Simulation summary

CdHg<sub>3</sub>S<sub>2</sub>Te<sub>2</sub> in R3m, rhombohedral, neutral Cd vacancy (VCd), periodic cell with 32 atoms | HSE | theoretical gap between filled and empty levels: 0.000 eV
Rb<sub>2</sub>AgCl<sub>7</sub> (rubidium silver chloride) in C2/m, monoclinic, neutral Rb vacancy (VRb), periodic cell with 40 atoms | r²SCAN | theoretical gap between filled and empty levels: 0.000 eV